Relaxed structures from a DFT study of CC(O)CO adsorbed on Ir(100)

They can include metastable forms and reference structures, such as a clean host or a free molecule. Learned potentials proposed many of the starting structures, and made any amorphous part.

A slab (C3Ir80O2), relaxed in rev-vdW-DF2 with the first 48 atoms held:
85
Lattice="10.9144 0 0 0 10.9144 0 0 0 25" pbc="T T F"
Ir 0 0 6
Ir 2.729 0 6
Ir 5.457 0 6
Ir 8.186 0 6
Ir 0 2.729 6
Ir 2.729 2.729 6
Ir 5.457 2.729 6
Ir 8.186 2.729 6
Ir 0 5.457 6
Ir 2.729 5.457 6
Ir 5.457 5.457 6
Ir 8.186 5.457 6
Ir 0 8.186 6
Ir 2.729 8.186 6
Ir 5.457 8.186 6
Ir 8.186 8.186 6
Ir 1.364 1.364 7.929
Ir 4.093 1.364 7.929
Ir 6.822 1.364 7.929
Ir 9.55 1.364 7.929
Ir 1.364 4.093 7.929
Ir 4.093 4.093 7.929
Ir 6.822 4.093 7.929
Ir 9.55 4.093 7.929
Ir 1.364 6.822 7.929
Ir 4.093 6.822 7.929
Ir 6.822 6.822 7.929
Ir 9.55 6.822 7.929
Ir 1.364 9.55 7.929
Ir 4.093 9.55 7.929
Ir 6.822 9.55 7.929
Ir 9.55 9.55 7.929
Ir 0 0 9.859
Ir 2.729 0 9.859
Ir 5.457 0 9.859
Ir 8.186 0 9.859
Ir 0 2.729 9.859
Ir 2.729 2.729 9.859
Ir 5.457 2.729 9.859
Ir 8.186 2.729 9.859
Ir 0 5.457 9.859
Ir 2.729 5.457 9.859
Ir 5.457 5.457 9.859
Ir 8.186 5.457 9.859
Ir 0 8.186 9.859
Ir 2.729 8.186 9.859
Ir 5.457 8.186 9.859
Ir 8.186 8.186 9.859
Ir 1.365 1.37 11.821
Ir 4.089 1.363 11.819
Ir 6.817 1.362 11.821
Ir 9.547 1.367 11.821
Ir 1.363 4.095 11.825
Ir 4.09 4.092 11.818
Ir 6.82 4.095 11.81
Ir 9.553 4.098 11.821
Ir 1.37 6.821 11.813
Ir 4.104 6.811 11.806
Ir 6.823 6.825 11.818
Ir 9.552 6.825 11.819
Ir 4.093 9.544 11.812
Ir 9.545 9.549 11.821
Ir 1.358 9.557 11.775
Ir 6.819 9.551 11.825
Ir 5.444 0 13.636
Ir 8.168 0.002 13.635
Ir 2.733 2.728 13.637
Ir 5.455 2.729 13.638
Ir 8.176 2.738 13.637
Ir 10.912 2.746 13.636
Ir 0 5.47 13.636
Ir 2.733 5.461 13.637
Ir 5.46 5.455 13.637
Ir 8.185 5.459 13.638
Ir 5.453 8.182 13.637
Ir 8.187 8.181 13.637
Ir 0.017 8.205 13.693
Ir 2.729 8.185 13.688
Ir 2.709 10.898 13.693
Ir 10.875 0.04 13.78
C 1.446 9.469 14.683
C 10.876 0.04 15.841
C 1.091 9.834 16.087
O 10.264 0.646 16.659
O 1.484 9.452 17.151

A slab (C3Ir80O2), relaxed in rev-vdW-DF2 with the first 48 atoms held:
85
Lattice="10.9144 0 0 0 10.9144 0 0 0 25" pbc="T T F"
Ir 0 0 6
Ir 2.729 0 6
Ir 5.457 0 6
Ir 8.186 0 6
Ir 0 2.729 6
Ir 2.729 2.729 6
Ir 5.457 2.729 6
Ir 8.186 2.729 6
Ir 0 5.457 6
Ir 2.729 5.457 6
Ir 5.457 5.457 6
Ir 8.186 5.457 6
Ir 0 8.186 6
Ir 2.729 8.186 6
Ir 5.457 8.186 6
Ir 8.186 8.186 6
Ir 1.364 1.364 7.929
Ir 4.093 1.364 7.929
Ir 6.822 1.364 7.929
Ir 9.55 1.364 7.929
Ir 1.364 4.093 7.929
Ir 4.093 4.093 7.929
Ir 6.822 4.093 7.929
Ir 9.55 4.093 7.929
Ir 1.364 6.822 7.929
Ir 4.093 6.822 7.929
Ir 6.822 6.822 7.929
Ir 9.55 6.822 7.929
Ir 1.364 9.55 7.929
Ir 4.093 9.55 7.929
Ir 6.822 9.55 7.929
Ir 9.55 9.55 7.929
Ir 0 0 9.859
Ir 2.729 0 9.859
Ir 5.457 0 9.859
Ir 8.186 0 9.859
Ir 0 2.729 9.859
Ir 2.729 2.729 9.859
Ir 5.457 2.729 9.859
Ir 8.186 2.729 9.859
Ir 0 5.457 9.859
Ir 2.729 5.457 9.859
Ir 5.457 5.457 9.859
Ir 8.186 5.457 9.859
Ir 0 8.186 9.859
Ir 2.729 8.186 9.859
Ir 5.457 8.186 9.859
Ir 8.186 8.186 9.859
Ir 1.386 1.351 11.847
Ir 4.093 1.379 11.832
Ir 6.8 1.351 11.847
Ir 9.55 1.366 11.808
Ir 1.363 4.089 11.818
Ir 4.093 4.1 11.816
Ir 6.823 4.089 11.818
Ir 9.55 4.095 11.819
Ir 1.352 6.804 11.797
Ir 4.093 6.827 11.769
Ir 6.834 6.804 11.797
Ir 9.55 6.822 11.824
Ir 9.55 9.542 11.819
Ir 1.359 9.551 11.808
Ir 4.093 9.578 11.803
Ir 6.827 9.551 11.808
Ir 8.206 -0.001 13.64
Ir 10.894 -0.001 13.64
Ir 8.19 2.732 13.641
Ir 10.91 2.732 13.641
Ir 2.726 2.756 13.644
Ir 5.46 2.756 13.645
Ir 0.001 5.457 13.639
Ir 8.185 5.457 13.639
Ir 0.016 8.181 13.63
Ir 8.17 8.181 13.63
Ir 2.678 0.027 13.693
Ir 5.508 0.027 13.693
Ir 2.738 5.479 13.703
Ir 5.448 5.479 13.703
Ir 2.731 8.201 13.712
Ir 5.455 8.201 13.711
C 4.094 6.74 14.74
C 4.094 8.957 15.099
O 4.093 10.274 15.329
C 4.098 7.684 15.963
O 4.104 7.487 17.148

A slab (C3Ir80O2), relaxed in rev-vdW-DF2 with the first 48 atoms held:
85
Lattice="10.9144 0 0 0 10.9144 0 0 0 25" pbc="T T F"
Ir 0 0 6
Ir 2.729 0 6
Ir 5.457 0 6
Ir 8.186 0 6
Ir 0 2.729 6
Ir 2.729 2.729 6
Ir 5.457 2.729 6
Ir 8.186 2.729 6
Ir 0 5.457 6
Ir 2.729 5.457 6
Ir 5.457 5.457 6
Ir 8.186 5.457 6
Ir 0 8.186 6
Ir 2.729 8.186 6
Ir 5.457 8.186 6
Ir 8.186 8.186 6
Ir 1.364 1.364 7.929
Ir 4.093 1.364 7.929
Ir 6.822 1.364 7.929
Ir 9.55 1.364 7.929
Ir 1.364 4.093 7.929
Ir 4.093 4.093 7.929
Ir 6.822 4.093 7.929
Ir 9.55 4.093 7.929
Ir 1.364 6.822 7.929
Ir 4.093 6.822 7.929
Ir 6.822 6.822 7.929
Ir 9.55 6.822 7.929
Ir 1.364 9.55 7.929
Ir 4.093 9.55 7.929
Ir 6.822 9.55 7.929
Ir 9.55 9.55 7.929
Ir 0 0 9.859
Ir 2.729 0 9.859
Ir 5.457 0 9.859
Ir 8.186 0 9.859
Ir 0 2.729 9.859
Ir 2.729 2.729 9.859
Ir 5.457 2.729 9.859
Ir 8.186 2.729 9.859
Ir 0 5.457 9.859
Ir 2.729 5.457 9.859
Ir 5.457 5.457 9.859
Ir 8.186 5.457 9.859
Ir 0 8.186 9.859
Ir 2.729 8.186 9.859
Ir 5.457 8.186 9.859
Ir 8.186 8.186 9.859
Ir 1.369 1.362 11.821
Ir 4.097 1.363 11.819
Ir 6.821 1.37 11.821
Ir 9.553 1.367 11.821
Ir 1.366 4.095 11.809
Ir 4.096 4.092 11.818
Ir 6.823 4.095 11.825
Ir 9.547 4.098 11.821
Ir 1.363 6.825 11.818
Ir 4.082 6.811 11.806
Ir 6.815 6.821 11.813
Ir 9.549 6.825 11.819
Ir 4.093 9.544 11.812
Ir 9.556 9.549 11.821
Ir 1.366 9.551 11.825
Ir 6.828 9.557 11.775
Ir 0.018 0.003 13.635
Ir 2.742 0 13.636
Ir 0.009 2.738 13.637
Ir 2.73 2.729 13.638
Ir 5.453 2.728 13.637
Ir 8.188 2.746 13.635
Ir 0.001 5.459 13.638
Ir 2.726 5.455 13.637
Ir 5.453 5.461 13.636
Ir 8.185 5.47 13.636
Ir -0.001 8.181 13.637
Ir 2.733 8.182 13.636
Ir 5.457 8.185 13.688
Ir 8.169 8.205 13.693
Ir 5.477 10.898 13.693
Ir 8.225 0.04 13.78
C 6.74 9.469 14.683
C 8.224 0.039 15.841
C 7.1 9.829 16.087
O 8.833 0.648 16.659
O 6.712 9.442 17.151

A slab (C3Ir80O2), relaxed in rev-vdW-DF2 with the first 48 atoms held:
85
Lattice="10.9144 0 0 0 10.9144 0 0 0 25" pbc="T T F"
Ir 0 0 6
Ir 2.729 0 6
Ir 5.457 0 6
Ir 8.186 0 6
Ir 0 2.729 6
Ir 2.729 2.729 6
Ir 5.457 2.729 6
Ir 8.186 2.729 6
Ir 0 5.457 6
Ir 2.729 5.457 6
Ir 5.457 5.457 6
Ir 8.186 5.457 6
Ir 0 8.186 6
Ir 2.729 8.186 6
Ir 5.457 8.186 6
Ir 8.186 8.186 6
Ir 1.364 1.364 7.929
Ir 4.093 1.364 7.929
Ir 6.822 1.364 7.929
Ir 9.55 1.364 7.929
Ir 1.364 4.093 7.929
Ir 4.093 4.093 7.929
Ir 6.822 4.093 7.929
Ir 9.55 4.093 7.929
Ir 1.364 6.822 7.929
Ir 4.093 6.822 7.929
Ir 6.822 6.822 7.929
Ir 9.55 6.822 7.929
Ir 1.364 9.55 7.929
Ir 4.093 9.55 7.929
Ir 6.822 9.55 7.929
Ir 9.55 9.55 7.929
Ir 0 0 9.859
Ir 2.729 0 9.859
Ir 5.457 0 9.859
Ir 8.186 0 9.859
Ir 0 2.729 9.859
Ir 2.729 2.729 9.859
Ir 5.457 2.729 9.859
Ir 8.186 2.729 9.859
Ir 0 5.457 9.859
Ir 2.729 5.457 9.859
Ir 5.457 5.457 9.859
Ir 8.186 5.457 9.859
Ir 0 8.186 9.859
Ir 2.729 8.186 9.859
Ir 5.457 8.186 9.859
Ir 8.186 8.186 9.859
Ir 1.374 1.377 11.837
Ir 4.081 1.354 11.825
Ir 6.821 1.367 11.806
Ir 9.558 1.358 11.824
Ir 1.362 4.102 11.812
Ir 4.099 4.1 11.8
Ir 6.823 4.097 11.806
Ir 9.547 4.097 11.811
Ir 1.363 6.822 11.809
Ir 4.1 6.817 11.797
Ir 6.82 6.824 11.811
Ir 9.541 6.816 11.8
Ir 4.087 9.546 11.83
Ir 6.82 9.545 11.818
Ir 9.548 9.534 11.826
Ir 1.365 9.573 11.837
Ir 5.481 0.004 13.628
Ir 8.154 0.002 13.63
Ir 5.464 2.738 13.632
Ir 8.178 2.739 13.633
Ir 2.74 2.771 13.627
Ir 10.91 2.76 13.634
Ir 2.735 5.46 13.629
Ir 5.46 5.458 13.634
Ir 8.182 5.458 13.634
Ir 10.907 5.464 13.633
Ir 5.45 8.177 13.639
Ir 8.181 8.172 13.638
Ir 2.749 8.163 13.737
Ir 10.888 8.18 13.744
Ir 2.817 0.082 13.751
Ir 10.824 0.067 13.778
C 1.367 8.96 14.873
C 1.387 10.241 15.553
C 0.035 0.008 15.781
O 2.493 10.883 15.813
O 10.354 0.362 16.747

A slab (C3Ir80O2), relaxed in rev-vdW-DF2 with the first 48 atoms held:
85
Lattice="10.9144 0 0 0 10.9144 0 0 0 25" pbc="T T F"
Ir 0 0 6
Ir 2.729 0 6
Ir 5.457 0 6
Ir 8.186 0 6
Ir 0 2.729 6
Ir 2.729 2.729 6
Ir 5.457 2.729 6
Ir 8.186 2.729 6
Ir 0 5.457 6
Ir 2.729 5.457 6
Ir 5.457 5.457 6
Ir 8.186 5.457 6
Ir 0 8.186 6
Ir 2.729 8.186 6
Ir 5.457 8.186 6
Ir 8.186 8.186 6
Ir 1.364 1.364 7.929
Ir 4.093 1.364 7.929
Ir 6.822 1.364 7.929
Ir 9.55 1.364 7.929
Ir 1.364 4.093 7.929
Ir 4.093 4.093 7.929
Ir 6.822 4.093 7.929
Ir 9.55 4.093 7.929
Ir 1.364 6.822 7.929
Ir 4.093 6.822 7.929
Ir 6.822 6.822 7.929
Ir 9.55 6.822 7.929
Ir 1.364 9.55 7.929
Ir 4.093 9.55 7.929
Ir 6.822 9.55 7.929
Ir 9.55 9.55 7.929
Ir 0 0 9.859
Ir 2.729 0 9.859
Ir 5.457 0 9.859
Ir 8.186 0 9.859
Ir 0 2.729 9.859
Ir 2.729 2.729 9.859
Ir 5.457 2.729 9.859
Ir 8.186 2.729 9.859
Ir 0 5.457 9.859
Ir 2.729 5.457 9.859
Ir 5.457 5.457 9.859
Ir 8.186 5.457 9.859
Ir 0 8.186 9.859
Ir 2.729 8.186 9.859
Ir 5.457 8.186 9.859
Ir 8.186 8.186 9.859
Ir 1.365 1.367 11.818
Ir 4.094 1.368 11.819
Ir 6.827 1.364 11.813
Ir 9.561 1.353 11.806
Ir 1.362 4.094 11.825
Ir 4.087 4.092 11.821
Ir 6.815 4.099 11.775
Ir 9.55 4.087 11.812
Ir 1.359 6.819 11.821
Ir 4.09 6.825 11.821
Ir 6.822 6.827 11.821
Ir 9.546 6.82 11.819
Ir 9.547 9.549 11.818
Ir 1.362 9.552 11.81
Ir 4.096 9.555 11.821
Ir 6.82 9.552 11.825
Ir 2.728 0.002 13.638
Ir 5.457 0.013 13.636
Ir 8.19 0.004 13.636
Ir 2.729 2.724 13.637
Ir 10.91 2.724 13.637
Ir 2.711 5.46 13.636
Ir 10.901 5.457 13.636
Ir 2.719 8.195 13.637
Ir 5.455 8.204 13.635
Ir 8.19 8.185 13.637
Ir 10.912 8.187 13.638
Ir 0.002 10.912 13.637
Ir 5.474 2.748 13.694
Ir 8.186 2.728 13.688
Ir 8.166 5.44 13.693
Ir 5.417 5.497 13.78
C 6.902 4.012 14.683
C 5.423 5.501 15.841
C 6.547 4.376 16.087
O 4.817 6.113 16.66
O 6.938 3.991 17.151
